Computed values

compound; symmetry; system; functional; result
LiScTi2O6; Pmc21; neutral Ti-on-Sc antisite, 40-atom cell; HSE06; "computed largest eigenvalue gap in the neighborhood of the Fermi level 2.711 eV; computed electronic gap between occupied and empty levels 2.155 eV; total spin magnetic moment of the cell 1 μ_B; highest spin magnetic moment among all atomic sites 0.788 μ_B"
tetragonal Fr2MgH4; I4/mmm, no. 139; V_{H}^0 defect (5-fold site), 63-atom cell; PBEsol; "computed largest eigenvalue gap in the neighborhood of the Fermi level 1.962 eV; computed electronic gap between occupied and empty levels 0.489 eV"